Relaxed structures from a DFT study of the reaction TiCl4 → TiCl3* + Cl* (dissociative adsorption) on bare Al(111)

They can include metastable forms and reference structures, such as a clean host or a free molecule. Learned potentials proposed many of the starting structures, and made any amorphous part.

A slab (Al64Cl4Ti), relaxed in r2SCAN+rVV10 with the first 32 atoms held:
69
Lattice="11.281 0 0 -5.6405 9.7696 0 0 0 25" pbc="T T F"
Al 0 1.628 6
Al 2.82 1.628 6
Al 5.641 1.628 6
Al 8.461 1.628 6
Al -1.41 4.071 6
Al 1.41 4.071 6
Al 4.23 4.071 6
Al 7.051 4.071 6
Al -2.82 6.513 6
Al 0 6.513 6
Al 2.82 6.513 6
Al 5.641 6.513 6
Al -4.23 8.956 6
Al -1.41 8.956 6
Al 1.41 8.956 6
Al 4.23 8.956 6
Al 1.41 0.814 8.303
Al 4.23 0.814 8.303
Al 7.051 0.814 8.303
Al 9.871 0.814 8.303
Al 0 3.257 8.303
Al 2.82 3.257 8.303
Al 5.64 3.257 8.303
Al 8.461 3.257 8.303
Al -1.41 5.699 8.303
Al 1.41 5.699 8.303
Al 4.23 5.699 8.303
Al 7.051 5.699 8.303
Al -2.82 8.141 8.303
Al 0 8.141 8.303
Al 2.82 8.141 8.303
Al 5.641 8.141 8.303
Al 2.82 0.01 10.592
Al 1.43 2.413 10.589
Al 4.21 2.413 10.589
Al 7.053 2.438 10.572
Al 9.868 2.438 10.572
Al -2.82 4.907 10.587
Al -0.001 4.871 10.565
Al 2.82 4.865 10.564
Al 5.641 4.871 10.565
Al -4.207 7.31 10.595
Al -1.433 7.31 10.595
Al 1.412 7.321 10.559
Al 4.229 7.322 10.559
Al 0.005 9.764 10.561
Al 2.82 9.764 10.579
Al 5.635 9.764 10.561
Al 0.022 6.496 12.846
Al 5.619 6.495 12.846
Al -4.284 8.96 12.844
Al -1.357 8.96 12.844
Al -0.037 1.649 12.85
Al 5.678 1.649 12.85
Al 8.461 1.635 12.889
Al 1.415 4.049 12.857
Al 4.225 4.048 12.857
Al -1.414 4.094 12.863
Al 7.055 4.093 12.863
Al 2.821 6.5 12.873
Al 1.433 8.945 12.874
Al 4.207 8.945 12.875
Al 2.82 1.577 13.194
Al -2.82 6.567 13.213
Ti -2.82 9.007 15.151
Cl 2.819 1.695 15.499
Cl -2.822 6.538 15.51
Cl -4.986 9.003 15.917
Cl -0.656 9.006 15.919

A slab (Al64Cl4Ti), relaxed in r2SCAN+rVV10 with the first 32 atoms held:
69
Lattice="11.281 0 0 -5.6405 9.7696 0 0 0 25" pbc="T T F"
Al 0 1.628 6
Al 2.82 1.628 6
Al 5.641 1.628 6
Al 8.461 1.628 6
Al -1.41 4.071 6
Al 1.41 4.071 6
Al 4.23 4.071 6
Al 7.051 4.071 6
Al -2.82 6.513 6
Al 0 6.513 6
Al 2.82 6.513 6
Al 5.641 6.513 6
Al -4.23 8.956 6
Al -1.41 8.956 6
Al 1.41 8.956 6
Al 4.23 8.956 6
Al 1.41 0.814 8.303
Al 4.23 0.814 8.303
Al 7.051 0.814 8.303
Al 9.871 0.814 8.303
Al 0 3.257 8.303
Al 2.82 3.257 8.303
Al 5.64 3.257 8.303
Al 8.461 3.257 8.303
Al -1.41 5.699 8.303
Al 1.41 5.699 8.303
Al 4.23 5.699 8.303
Al 7.051 5.699 8.303
Al -2.82 8.141 8.303
Al 0 8.141 8.303
Al 2.82 8.141 8.303
Al 5.641 8.141 8.303
Al 5.641 0.028 10.592
Al 8.472 0.008 10.565
Al -1.407 2.446 10.574
Al 4.257 2.432 10.597
Al 7.032 2.43 10.586
Al 1.413 2.45 10.563
Al -2.815 4.884 10.57
Al 0.005 4.887 10.579
Al 2.824 4.888 10.561
Al 5.651 4.891 10.565
Al -1.402 7.324 10.558
Al 1.417 7.329 10.557
Al 4.247 7.337 10.565
Al -4.217 7.356 10.586
Al -5.603 9.768 10.59
Al -2.827 9.762 10.591
Al 2.791 1.671 12.841
Al 4.236 4.098 12.849
Al -2.821 6.467 12.846
Al 1.437 8.944 12.842
Al 8.438 1.616 12.864
Al -0.036 1.652 12.853
Al -1.417 4.066 12.89
Al 1.407 4.098 12.879
Al 7.034 4.052 12.863
Al 0.021 6.496 12.872
Al 2.833 6.519 12.872
Al 5.658 6.528 12.858
Al -1.385 8.9 12.853
Al 4.255 8.961 12.858
Al 5.59 1.601 13.213
Al -4.185 8.982 13.192
Ti 3.467 0.407 15.148
Cl 5.609 1.631 15.51
Cl -4.287 8.925 15.497
Cl -1.06 8.277 15.845
Cl 2.399 2.252 15.981

A slab (Al64Cl4Ti), relaxed in r2SCAN+rVV10 with the first 32 atoms held:
69
Lattice="11.281 0 0 -5.6405 9.7696 0 0 0 25" pbc="T T F"
Al 0 1.628 6
Al 2.82 1.628 6
Al 5.641 1.628 6
Al 8.461 1.628 6
Al -1.41 4.071 6
Al 1.41 4.071 6
Al 4.23 4.071 6
Al 7.051 4.071 6
Al -2.82 6.513 6
Al 0 6.513 6
Al 2.82 6.513 6
Al 5.641 6.513 6
Al -4.23 8.956 6
Al -1.41 8.956 6
Al 1.41 8.956 6
Al 4.23 8.956 6
Al 1.41 0.814 8.303
Al 4.23 0.814 8.303
Al 7.051 0.814 8.303
Al 9.871 0.814 8.303
Al 0 3.257 8.303
Al 2.82 3.257 8.303
Al 5.64 3.257 8.303
Al 8.461 3.257 8.303
Al -1.41 5.699 8.303
Al 1.41 5.699 8.303
Al 4.23 5.699 8.303
Al 7.051 5.699 8.303
Al -2.82 8.141 8.303
Al 0 8.141 8.303
Al 2.82 8.141 8.303
Al 5.641 8.141 8.303
Al 5.644 0.029 10.595
Al 8.472 0.007 10.565
Al -1.407 2.447 10.572
Al 4.256 2.431 10.594
Al 7.032 2.432 10.587
Al 1.413 2.45 10.561
Al -2.815 4.885 10.572
Al 0.004 4.888 10.579
Al 2.825 4.889 10.558
Al 5.653 4.892 10.566
Al -1.402 7.325 10.561
Al 1.416 7.329 10.559
Al 4.248 7.337 10.565
Al -4.214 7.36 10.589
Al -5.606 9.767 10.588
Al -2.829 9.766 10.59
Al -0.038 1.651 12.849
Al 2.788 1.676 12.849
Al 4.236 4.098 12.845
Al -1.387 8.907 12.842
Al 1.436 8.945 12.846
Al 8.439 1.62 12.863
Al -1.417 4.068 12.889
Al 1.407 4.098 12.874
Al 7.032 4.056 12.864
Al -2.819 6.47 12.851
Al 0.022 6.498 12.876
Al 2.833 6.52 12.871
Al 5.658 6.53 12.858
Al 4.253 8.962 12.858
Al 5.592 1.599 13.212
Al -4.184 8.983 13.191
Ti 3.489 0.367 15.149
Cl 5.622 1.609 15.509
Cl -4.285 8.92 15.496
Cl 2.402 2.263 15.876
Cl -1.074 8.278 15.951

A slab (Al64Cl4Ti), relaxed in r2SCAN+rVV10 with the first 32 atoms held:
69
Lattice="11.281 0 0 -5.6405 9.7696 0 0 0 25" pbc="T T F"
Al 0 1.628 6
Al 2.82 1.628 6
Al 5.64 1.628 6
Al 8.461 1.628 6
Al -1.41 4.071 6
Al 1.41 4.071 6
Al 4.23 4.071 6
Al 7.051 4.071 6
Al -2.82 6.513 6
Al 0 6.513 6
Al 2.82 6.513 6
Al 5.64 6.513 6
Al -4.23 8.956 6
Al -1.41 8.956 6
Al 1.41 8.956 6
Al 4.23 8.956 6
Al 1.41 0.814 8.303
Al 4.23 0.814 8.303
Al 7.051 0.814 8.303
Al 9.871 0.814 8.303
Al 0 3.257 8.303
Al 2.82 3.257 8.303
Al 5.64 3.257 8.303
Al 8.461 3.257 8.303
Al -1.41 5.699 8.303
Al 1.41 5.699 8.303
Al 4.23 5.699 8.303
Al 7.051 5.699 8.303
Al -2.82 8.141 8.303
Al 0 8.141 8.303
Al 2.82 8.141 8.303
Al 5.64 8.141 8.303
Al -1.41 2.443 10.587
Al 1.407 2.445 10.576
Al 4.23 2.445 10.574
Al 7.054 2.445 10.576
Al -2.82 4.884 10.586
Al 0 4.884 10.586
Al 2.82 4.888 10.585
Al 5.64 4.888 10.584
Al -1.41 7.323 10.577
Al 1.412 7.326 10.585
Al 4.23 7.327 10.588
Al 7.048 7.325 10.585
Al -2.822 9.768 10.574
Al 0.002 9.768 10.574
Al 2.822 9.768 10.585
Al 5.638 9.768 10.584
Al -0.002 1.628 12.892
Al 2.82 1.63 12.887
Al 5.642 1.63 12.887
Al 8.463 1.629 12.895
Al -1.409 4.072 12.902
Al 1.41 4.074 12.893
Al 4.231 4.075 12.895
Al 7.051 4.074 12.893
Al -2.821 6.51 12.893
Al 0.002 6.51 12.892
Al 2.82 6.514 12.908
Al 5.641 6.514 12.908
Al -4.231 8.955 12.895
Al -1.409 8.952 12.892
Al 1.412 8.955 12.895
Al 4.231 8.955 12.906
Cl 2.406 1.866 16.149
Cl 5.985 1.913 16.144
Cl -1.405 8.56 16.127
Ti 4.21 0.853 16.921
Cl 4.211 0.836 19.103

A slab (Al64Cl4Ti), relaxed in r2SCAN+rVV10 with the first 32 atoms held:
69
Lattice="11.281 0 0 -5.6405 9.7696 0 0 0 25" pbc="T T F"
Al 0 1.628 6
Al 2.82 1.628 6
Al 5.641 1.628 6
Al 8.461 1.628 6
Al -1.41 4.071 6
Al 1.41 4.071 6
Al 4.23 4.071 6
Al 7.051 4.071 6
Al -2.82 6.513 6
Al 0 6.513 6
Al 2.82 6.513 6
Al 5.641 6.513 6
Al -4.23 8.956 6
Al -1.41 8.956 6
Al 1.41 8.956 6
Al 4.23 8.956 6
Al 1.41 0.814 8.303
Al 4.23 0.814 8.303
Al 7.051 0.814 8.303
Al 9.871 0.814 8.303
Al 0 3.257 8.303
Al 2.82 3.257 8.303
Al 5.64 3.257 8.303
Al 8.461 3.257 8.303
Al -1.41 5.699 8.303
Al 1.41 5.699 8.303
Al 4.23 5.699 8.303
Al 7.051 5.699 8.303
Al -2.82 8.141 8.303
Al 0 8.141 8.303
Al 2.82 8.141 8.303
Al 5.641 8.141 8.303
Al 8.46 0 10.549
Al 1.399 2.449 10.543
Al 1.41 7.328 10.549
Al 2.826 0.005 10.594
Al 4.229 2.435 10.594
Al 7.031 2.441 10.58
Al -1.424 2.473 10.586
Al -2.803 4.875 10.594
Al -0.033 4.882 10.587
Al 2.837 4.892 10.555
Al 5.651 4.883 10.59
Al -4.224 7.32 10.59
Al -1.419 7.345 10.58
Al 4.245 7.319 10.58
Al 5.643 9.752 10.555
Al 5.597 0.025 10.654
Al -0.065 1.573 12.786
Al 1.425 4.155 12.787
Al 1.457 8.928 12.813
Al 8.425 1.603 12.858
Al 2.676 1.711 12.865
Al 7.086 4.048 12.902
Al 4.284 4.083 12.872
Al -2.785 6.493 12.903
Al 2.854 6.518 12.867
Al 5.672 6.495 12.905
Al 0.004 6.556 12.858
Al -4.214 8.903 12.873
Al 4.243 8.925 12.869
Al 5.62 1.643 13.022
Al -1.434 8.965 13.023
Al -1.354 4.039 13.169
Cl 4.85 0.455 15.017
Ti 0.922 2.727 15.07
Cl -1.082 3.886 15.565
Cl 0.784 0.686 15.991
Cl 2.603 3.891 15.993

A slab (Al64Cl4Ti), relaxed in r2SCAN+rVV10 with the first 32 atoms held:
69
Lattice="11.281 0 0 -5.6405 9.7696 0 0 0 25" pbc="T T F"
Al 0 1.628 6
Al 2.82 1.628 6
Al 5.641 1.628 6
Al 8.461 1.628 6
Al -1.41 4.071 6
Al 1.41 4.071 6
Al 4.23 4.071 6
Al 7.051 4.071 6
Al -2.82 6.513 6
Al 0 6.513 6
Al 2.82 6.513 6
Al 5.641 6.513 6
Al -4.23 8.956 6
Al -1.41 8.956 6
Al 1.41 8.956 6
Al 4.23 8.956 6
Al 1.41 0.814 8.303
Al 4.23 0.814 8.303
Al 7.051 0.814 8.303
Al 9.871 0.814 8.303
Al 0 3.257 8.303
Al 2.82 3.257 8.303
Al 5.64 3.257 8.303
Al 8.461 3.257 8.303
Al -1.41 5.699 8.303
Al 1.41 5.699 8.303
Al 4.23 5.699 8.303
Al 7.051 5.699 8.303
Al -2.82 8.141 8.303
Al 0 8.141 8.303
Al 2.82 8.141 8.303
Al 5.641 8.141 8.303
Al 8.462 0 10.549
Al 4.241 2.449 10.543
Al 4.231 7.328 10.549
Al 2.815 0.005 10.594
Al -1.391 2.441 10.58
Al 1.412 2.435 10.593
Al 7.065 2.473 10.587
Al -0.01 4.883 10.59
Al 2.804 4.892 10.555
Al 5.674 4.882 10.586
Al 8.443 4.875 10.594
Al -4.221 7.345 10.58
Al -1.417 7.32 10.59
Al 1.396 7.319 10.58
Al -0.002 9.752 10.555
Al 0.044 0.025 10.655
Al 5.706 1.573 12.787
Al 4.216 4.156 12.787
Al 4.183 8.928 12.814
Al 8.496 1.602 12.858
Al 2.965 1.712 12.865
Al -1.445 4.047 12.902
Al 1.356 4.083 12.873
Al -2.856 6.492 12.902
Al -0.032 6.494 12.905
Al 2.787 6.518 12.867
Al 5.637 6.556 12.858
Al -1.427 8.902 12.873
Al 1.397 8.925 12.868
Al 0.022 1.643 13.021
Al -4.206 8.966 13.023
Al 6.994 4.037 13.17
Cl 0.792 0.454 15.017
Ti 4.722 2.729 15.071
Cl 6.728 3.885 15.566
Cl 4.856 0.69 15.996
Cl 3.041 3.893 15.994

A slab (Al64Cl4Ti), relaxed in r2SCAN+rVV10 with the first 32 atoms held:
69
Lattice="11.281 0 0 -5.6405 9.7696 0 0 0 25" pbc="T T F"
Al 0 1.628 6
Al 2.82 1.628 6
Al 5.641 1.628 6
Al 8.461 1.628 6
Al -1.41 4.071 6
Al 1.41 4.071 6
Al 4.23 4.071 6
Al 7.051 4.071 6
Al -2.82 6.513 6
Al 0 6.513 6
Al 2.82 6.513 6
Al 5.641 6.513 6
Al -4.23 8.956 6
Al -1.41 8.956 6
Al 1.41 8.956 6
Al 4.23 8.956 6
Al 1.41 0.814 8.303
Al 4.23 0.814 8.303
Al 7.051 0.814 8.303
Al 9.871 0.814 8.303
Al 0 3.257 8.303
Al 2.82 3.257 8.303
Al 5.64 3.257 8.303
Al 8.461 3.257 8.303
Al -1.41 5.699 8.303
Al 1.41 5.699 8.303
Al 4.23 5.699 8.303
Al 7.051 5.699 8.303
Al -2.82 8.141 8.303
Al 0 8.141 8.303
Al 2.82 8.141 8.303
Al 5.641 8.141 8.303
Al -1.41 7.304 10.549
Al 1.417 7.338 10.541
Al -2.824 9.758 10.54
Al 0.017 0.015 10.592
Al 5.647 0.038 10.582
Al 8.47 0.024 10.588
Al 7.033 2.442 10.606
Al -1.413 2.454 10.592
Al 1.402 2.472 10.562
Al 4.255 2.458 10.6
Al 0.013 4.876 10.578
Al 2.825 4.859 10.647
Al 5.636 4.883 10.587
Al 8.456 4.88 10.575
Al -4.216 7.333 10.593
Al 4.255 7.348 10.558
Al 2.787 1.587 12.738
Al 0.029 6.494 12.85
Al 2.838 6.603 12.799
Al -1.379 8.877 12.767
Al 8.425 1.641 12.908
Al -0.034 1.671 12.881
Al -1.414 4.067 12.906
Al 7.009 4.051 12.908
Al -2.823 6.446 12.863
Al 5.648 6.534 12.898
Al -4.19 8.947 12.947
Al 1.42 8.976 12.856
Al 4.268 8.998 12.9
Al 1.394 4.09 13.014
Al 4.225 4.109 12.999
Al 5.566 1.6 13.182
Cl 2.78 4.166 15.002
Ti 3.196 0.111 15.077
Cl 5.154 1.389 15.546
Cl -1.984 7.877 15.978
Cl 1.358 0.925 16.058

A slab (Al64Cl4Ti), relaxed in r2SCAN+rVV10 with the first 32 atoms held:
69
Lattice="11.281 0 0 -5.6405 9.7696 0 0 0 25" pbc="T T F"
Al 0 1.628 6
Al 2.82 1.628 6
Al 5.64 1.628 6
Al 8.461 1.628 6
Al -1.41 4.071 6
Al 1.41 4.071 6
Al 4.23 4.071 6
Al 7.051 4.071 6
Al -2.82 6.513 6
Al 0 6.513 6
Al 2.82 6.513 6
Al 5.64 6.513 6
Al -4.23 8.956 6
Al -1.41 8.956 6
Al 1.41 8.956 6
Al 4.23 8.956 6
Al 1.41 0.814 8.303
Al 4.23 0.814 8.303
Al 7.051 0.814 8.303
Al 9.871 0.814 8.303
Al 0 3.257 8.303
Al 2.82 3.257 8.303
Al 5.64 3.257 8.303
Al 8.461 3.257 8.303
Al -1.41 5.699 8.303
Al 1.41 5.699 8.303
Al 4.23 5.699 8.303
Al 7.051 5.699 8.303
Al -2.82 8.141 8.303
Al 0 8.141 8.303
Al 2.82 8.141 8.303
Al 5.64 8.141 8.303
Al 5.654 0.008 10.515
Al 2.787 0.034 10.553
Al 8.468 0.01 10.565
Al 11.278 0.003 10.576
Al 4.209 2.419 10.598
Al 7.063 2.444 10.565
Al -1.396 2.451 10.566
Al 1.431 2.468 10.634
Al 0.033 4.89 10.634
Al 2.79 4.867 10.617
Al 5.63 4.873 10.576
Al 8.462 4.88 10.576
Al -1.397 7.281 10.553
Al 1.38 7.321 10.598
Al 4.214 7.324 10.576
Al 7.039 7.32 10.557
Al -1.464 8.924 12.653
Al 5.692 1.626 12.838
Al -2.861 6.496 12.845
Al -4.266 8.929 12.846
Al 1.435 9.001 12.838
Al 0.027 1.62 12.867
Al 8.537 1.672 12.854
Al 4.234 4.041 12.872
Al -1.403 4.099 12.867
Al 7.052 4.065 12.883
Al 2.796 6.531 12.872
Al 5.619 6.501 12.876
Al 4.226 8.96 12.883
Al 2.857 1.569 13.136
Al -0.033 6.576 13.138
Al 1.418 4.076 13.265
Ti -0.247 9.627 14.974
Cl 3.394 1.007 15.509
Cl 1.335 4.027 15.452
Cl -0.259 7.32 15.508
Cl 7.066 0.8 16.111
